Computed values

Crystal, Method, Remark, Result
reaction Mo(N(CH3)2)(NH2)* + H* → Mo(NH2)* + HN(CH3)2* on Mo/N-terminated β-Mo2N(001), rev-vdW-DF2, "the saddle is only one stage's, and another may be higher; DFT didn't follow the whole path", "molybdenum-nitrogen distance in the activated complex (bond being broken) 2.69 Å; N–H distance in the transition state, forming bond 1.04 Å; abs(ν_imag) at the TS, rigid slab 118 cm^-1; net Bader charge of the adsorbate at the transition state -0.09 e; ΔZPE‡ (forward) 0.15 eV"
dissociation of adsorbed MoO(N(CH₃)₂) into adsorbed MoO and adsorbed N(CH₃)₂ on Mo(111), rev-vdW-DF2, -, "molybdenum-nitrogen distance in the activated complex (bond being broken) 3.71 Å; abs(ν_imag) at the TS, rigid slab 35 cm^-1; net Bader charge of the adsorbate at the transition state -1.03 e; ΔZPE‡ (forward) -0.03 eV"